Simulation summary

Calculations on a (11$\bar{2}$0) slab of GaAlPSb (R3m, no. 160) (t$_{film}$ = 6.3 Å) with PBEsol yield a specific surface energy of 0.6 J/m2. With LDA, we obtain for a (110) slab of B2 CoFe (Pm$\bar{3}$m, no. 221) (t$_{film}$ = 10.1 Å) a calculated VBM–CBM gap of 0.0 eV. Experiment gives bulk CoFe (phase not stated) a band gap of 0 eV (metallic, no gap). With PBE+D3(BJ), we obtain for WMo$_2$S$_4$Se$_2$ (Cm, no. 8) a cell volume per atom of 18 Å^3/atom. With RPBE, we obtain for a Sb$_{Ge}$ center (site 1 of 5) in Ge$_5$Si$_2$ (C2/m, no. 12) (doped with 10% antimony) a calculated HOMO-LUMO gap of 0.000 eV. Calculations on a (11$\bar{2}$0) slab of ordered Ga$_{0.5}$Al$_{0.5}$Sb (P3m1, no. 156) (t$_{film}$ = 6.6 Å) with PBEsol yield a calculated smallest valence-to-conduction band gap at the same k-point of 0.917 eV. With PBE, we obtain for a (001) slab of YNbO$_4$ (P2/c, no. 13) (t$_{film}$ = 8.0 Å) a specific surface energy of 0.8 J/m2. With LDA, we obtain for a Bi$_{Sn}$ center in ZrSnS$_2$Se$_2$ (P3m1, no. 156) (site fraction 1/4) a calculated HOMO-LUMO gap of 0.000 eV. Calculations on ordered Hf$_{0.5}$Zr$_{0.5}$N (C2/m, no. 12) with PBE yield a DOS near E$_F$ (about ±0.2 eV) of 0.320 states/eV per atom.